According to r2SCAN on HSE06 geometries, Ga on Si's site next to vanadium (V, which isn't a vacancy) on Si's site in 4H-SiC (P63mc) (4H polytype, charge -1, spin 1/2, on the hexagonal site of Si and the quasi-cubic site of Si, about Cs symmetry, nucleus: Si with 4 C at 1.85 to 1.90 Å, 3.11 Å from the atom with the most spin, mean of 2 alike) has a Voronoi atomic spin population ρ of 0.010 electrons.